Calculated properties

gaseous Ir(iPr-amd)(CO)2, name: dicarbonyl(N,N'-diisopropylacetamidinato)iridium | ωB97M-V//ωB97X-D3(BJ) | ΔE for cation relaxation from the neutral equilibrium structure: -0.24 eV
gaseous CuCl(OH2), name: aquachlorocopper | ωB97M-V//ωB97X-D3(BJ) | ΔE for cation relaxation from the neutral equilibrium structure: -0.10 eV | E⁻(R_anion) − E⁻(R_neutral) for an anion made of weakly interacting fragments: -0.15 eV
gaseous AlH2(NEt2), name: (diethylamido)dihydridoaluminium | ωB97M-V//ωB97X-D3(BJ) | ΔE for cation relaxation from the neutral equilibrium structure: -0.42 eV
gaseous SiF(OSiH3), name: fluoro(siloxo)silicon | ωB97M-V//ωB97X-D3(BJ) | ΔE for cation relaxation from the neutral equilibrium structure: -0.80 eV
gaseous BMe2I, name: iododimethylborane | ωB97M-V//ωB97X-D3(BJ) | ΔE for cation relaxation from the neutral equilibrium structure: -0.12 eV
gaseous SiOBr2, name: dibromooxosilicon | ωB97M-V//ωB97X-D3(BJ) | ΔE for cation relaxation from the neutral equilibrium structure: -0.53 eV | energy change of the anion on relaxation from the neutral geometry: -1.34 eV
gaseous TaO2I, name: iododioxotantalum | ωB97M-V//ωB97X-D3(BJ) | ΔE for cation relaxation from the neutral equilibrium structure: -0.37 eV | energy change of the anion on relaxation from the neutral geometry: -0.19 eV
gaseous AuCl(N2), name: chloro(dinitrogen)gold | ωB97M-V//ωB97X-D3(BJ) | ΔE for cation relaxation from the neutral equilibrium structure: -0.02 eV | E⁻(R_anion) − E⁻(R_neutral) for an anion made of weakly interacting fragments: -0.93 eV